{"formula": "an O vacancy near the interface of amorphous Hf0.5Zr0.5O2 on amorphous SiO2", "case": "0.3 Å into the amorphous Hf0.5Zr0.5O2 from interface 1, at a site bonded to 1 Si + 1 Zr", "xc": "TASK", "remark": "one site in one model; shallow levels aren't counted; a lower structure may be missing", "stable charge with the Fermi level at the VBM of amorphous Hf0.5Zr0.5O2 [e]": 2, "stable charge with the Fermi level at the CBM of amorphous Hf0.5Zr0.5O2 [e]": 0.00}